detailed balance with unit sticking on optB88-vdW//rev-vdW-DF2 predicts that CH3C(CH2)CH3(ads) on Cu(111) (remark: the same calculation in rev-vdW-DF2 missed its lab check on binding energies) has a log10 of the rate constant for desorption in s⁻¹ at 200 °C of 10.0, a log10 of the rate constant for desorption in s⁻¹ at 300 °C of 10.9 and a log10 of the rate constant for desorption in s⁻¹ at 400 °C of 11.6.
DFT (PBEsol) predicts that tetragonal HfO2 (P42/nmc) (epitaxially strained to the (111) plane of the polar phase at 0% biaxial strain, in its own lowest-energy orientation) (remark: not checked against measurements) has a theoretical E_g of 4.57 eV.
HSE06//r2SCAN+rVV10 gives a single Ir adatom on clean InP(110) (remark: the same calculation in r2SCAN+rVV10 missed its lab check on barriers; the adatom is metastable, as it's lower once it enters or rearranges the surface; it may sink or react before it hops; it lies within the top layers, so is no ordinary adatom) an adatom migration barrier for hopping in the most favourable direction of 1.473 eV and an E_d (hopping, second easiest direction) of 1.481 eV.
DD-PBE0 on HSE06 geometries predicts that interstitial Fe in α-GaN (charge +2, spin 2, about Cs symmetry, nucleus: Fe with 3 N at 1.93 to 2.08 Å and 6 Ga at 2.31 to 2.60 Å, part of the defect and with the most spin) has a spin density integrated over the atom's Voronoi cell of 3.357 electrons.
ωB97X-D3(BJ) predicts that MoCl4 + HI → MoCl3I + HCl (gas-phase protonolysis) has a reacting Mo-Cl bond length in reactant 1 of 2.22 Å, a Mayer bond order of the reacting Mo-Cl bond in the first reactant of 1.12, a Hirshfeld partial charge on the Mo atom of the first reactant of 0.61 e, a d(H–I) of the reacting bond in the second reactant of 1.61 Å and a H-I Mayer BO (reacting bond, reactant 2) of 0.99.
r2SCAN meta-GGA gives interfacial Pd in the coincidence cell of Cu(111) on Ta-terminated trigonal Ta2N(0001) (solute occupying the most open Cu site, one per 0.72 nm², surface cells matched 13:9, rotated by 13.9°, Ta2N strained -1.2% and -1.2%) (remark: not checked against measurements; an idealized interface, with no sites tried inside the Ta2N) an energy of the segregated solute minus that of the solute on a substitutional site in bulk Cu of -0.05 eV.
scalar-relativistic PBE0 predicts that a two-atom system of uncharged Xe and Pb in free space (pair energy minus the sum of the isolated-atom energies, lowest state found) (remark: not checked against measurements) has a pair interaction energy at an interatomic distance of 0.4 Å of 9327.9 eV, a pair interaction energy at an interatomic distance of 0.45 Å of 6566.3 eV, a pair interaction energy at an interatomic distance of 0.5 Å of 4784.5 eV, a pair interaction energy at an interatomic distance of 0.6 Å of 2689.4 eV, a pair interaction energy at an interatomic distance of 0.7 Å of 1573.6 eV and a pair interaction energy at an interatomic distance of 0.8 Å of 969.2 eV.
HISS predicts that a single N-for-O substitution in a low-density model of amorphous InGaZnO4 at 5.53 g/cm³ (mean over sites, Fermi level at the conduction band minimum, against ½N2 and ½O2) (remark: a learned potential made the glass; not checked against measurements, and a related check on crystals missed; a single hole may be bound too weakly) has a defect formation energy E^f[X^q] for q = 0 of 4.78 eV.
r2SCAN meta-GGA predicts that a Zn atom (bonded to 4 O; 2.49 Å from the defect) at an O vacancy (charge +2; the missing O was bonded to 3 In and 1 Zn; nearest metals In at 2.1 Å, Zn at 2.5 Å, In at 2.6 Å, In at 2.6 Å and In at 3.5 Å) in non-crystalline In-Zn oxide of metal composition In:Zn = 1:1 (remark: such values missed their lab check; a learned potential made the glass; includes a lasting rearrangement of the glass) has a ⁶⁷Zn quadrupolar coupling constant C_Q of 38.1 MHz and a η_Q of 0.71.
HSE06 on r2SCAN geometries predicts that an O atom (bonded to 1 In, 1 Ga and 2 Zn; 3.67 Å from the defect) at interstitial H (charge -1; as a hydroxyl; nearest metals Ga at 2.3 Å, Zn at 2.6 Å, Ga at 2.7 Å, Zn at 2.9 Å and Zn at 3.3 Å) in a-In–Ga–Zn–O with cation ratio In:Ga:Zn = 1:3:2 (remark: such values missed their lab check; a learned potential made the glass; metals trap two of the electrons, and in HSE06 such forms are almost never as stable as charge +1) has a ¹⁷O quadrupole coupling C_Q (eQV_zz/h) of -2.80 MHz.
RPBE gives O2 adsorbed on bare TiSi2(001), Strukturbericht type C54 (adsorbed without dissociation, 0.64/nm²) (remark: not checked against measurements; the thin slab distorts; the surface is metastable, as it has a lower form; at best metastable, as a reacted form is lower in r2SCAN+rVV10) a ΔE_ads (negative means binding) of -2.94 eV.
RPBE//r2SCAN+rVV10 predicts that the ligand transfer F* + Hhfac → hfac* + HF, which hands hfac to a top Mg atom (originally bonded to 5 F) on MgF2(110) (1.58 nm² cell) (remark: not checked against measurements) has a pre-reaction adsorption energy, negative for a bound state of -0.02 eV and an E_rxn for the most stable form of the surface found, isolated reactants to isolated products of 0.62 eV.
PBE0-D3(BJ)//ωB97X-D3(BJ) gives gaseous Zr(MeCp) (name: (methylcyclopentadienyl)zirconium) (remark: not checked against measurements; a ground state's spin is unsure) a VIE of 5.36 eV, an IP_ad of 5.36 eV, an electron affinity (vertical) of 0.58 eV and an adiabatic electron affinity EA_ad of 0.61 eV.
ωB97M-V//ωB97X-D3(BJ) gives gas-phase elimination of atomic fluorine from VOF3⁺ yielding VOF2⁺ (remark: not checked against measurements) a ΔE_diss(0 K) of 2.24 eV.
DFT (PBEsol) gives the band of the symmetric Si-Cl stretch of Cl bonded to Si (mixed with the skeletal bend at SiH bonded to two Cl and O; one mode per cell) at the reacting site before the step O-SiHCl2* + H2O → O-SiHCl(OH)* + HCl (earlier: SiHCl3 binds at O-H and loses Cl as HCl) on a-SiO2 terminated by OH at an areal density of 4.1 nm⁻² (1.5 nm² per periodic cell) (remark: not checked against measurements; one small patch, and a learned potential made the glass; less sure, as it couples to atoms that were held; rough, from few k-points) a per-cell infrared absorption intensity summed over x and y in the surface plane of 100 km/mol.
HSE06 hybrid DFT gives a H dopant on a C site in B4 C1 (space group Cm) (site 2a, first coordination shell 4 × B, average site–B distance 1.56 Å) (remark: the host's gap may be too narrow; this method missed its lab check) a (+/0) level relative to the valence band maximum of 0.36 eV, a (+/0) level's depth below the conduction band minimum of 3.44 eV, a (0/-) level relative to the valence band maximum of 0.93 eV and a (0/-) level's depth below the conduction band minimum of 2.87 eV.
B2GP-PLYP-D3(BJ)//ωB97X-D3(BJ) gives dissociative electron ionisation of an isolated GaBr3(CO) molecule giving neutral GaBr2(CO), Br⁺ and 2 outgoing electrons (remark: not checked against measurements) a thermochemical threshold at 0 K of 15.29 eV.
vdW-DF2 gives EtNH2 adsorbed on bare Co(0001) (adsorbed without dissociation, 1.19/nm²) a min. d(N–Co), adsorbate N to surface Co of 2.19 Å.
r2SCAN meta-GGA predicts that off-center substitutional F at the Si site in Si2 Zr1 (space group Cmcm) (Si (4c), 1NN: Si, 2.39 Å) (remark: not checked against measurements) has an E_f − E_f,min for F sites, Zr-rich limit bounded by zero native defect formation energy of 0.00 eV, an E_f − E_f,min for F sites, Si-rich limit bounded by zero native defect formation energy of 1.00 eV and a ΔE_f relative to the most stable F site (midpoint chemical potentials) of 0.00 eV.
rev-vdW-DF2//r2SCAN+rVV10 gives the reaction Ge2H6(g) → GeH3* + GeH3* (dissociative adsorption) at two neighbouring rebonded atoms at a step's foot (bare Ge and bare Ge) on stepped silicon (001)-(2×1) surface, rebonded SB edge structure, all other surface sites capped by H (in-plane supercell area 4.73 nm²) (remark: not checked against measurements) an adsorption energy prior to reaction, negative for binding of -0.67 eV and an energy of reaction, from isolated reactants to product of -2.24 eV.
LC-ωPBE-D3(BJ)/SMD//B3LYP-D4 predicts that Ga–P hydrolysis (cluster: Ga(OH)2(H2O)-PH2, model for: GaP, reagent and solvent: water) (hydrolytic cleavage in neat water with 3 additional explicit waters) (remark: this method missed its lab check; in ωB97M-V/SMD it lies below a neighboring minimum, so is no barrier from that side; includes the metal's uptake of water; the metal may hold too few waters) has a Gibbs energy at 25 °C of the second transition state, where the gallium–phosphorus bond breaks, referenced to infinitely separated reactants of 4.0 kJ/mol.
HSE06 ΔSCF on r2SCAN geometries predicts that a Sn dopant on a Si site in beta-Si3N4 (charge -2, atom: Sn with 4 N at 2.12 to 2.58 Å, part of the defect) (remark: such values missed their lab check, which had only other elements) has a Sn 3d core-level binding energy shift relative to substitutional Sn on the Si site in charge state 0 of -2.47 eV.
scalar-relativistic LDA predicts that a two-atom system of uncharged Pd and Ag in free space (lowest-energy state found, classical scattering from the repulsive branch, as a function of c.m. collision energy) (remark: not checked against measurements) has a diffusion cross section at 100 eV of 5.04 Å², a diffusion cross section at 300 eV of 3.26 Å², a diffusion cross section at 1000 eV of 1.85 Å² and a diffusion cross section at 3000 eV of 1.02 Å².
r2SCAN+rVV10 gives 5-atom Rh cluster on the W(110) surface (unreacted with the surface) (remark: this method missed its lab check) an energy of the heaped or upright form less the flat-lying form of 3.39 eV.